Q: What does PET-MAD-S 1.6 (machine-learned potential) give for rhombohedral Au3AgSn3 (R-3)?
A: The V/N is 23.7 A^3/atom.

Task: estimate the HSE06 result for the (010) surface of Ti6MoCo5 (Cmmm) (18.8 Å film) (remark: doubtful: it includes the strain energy of another functional's geometry).
Answer: surface energy 1.98 J/m^2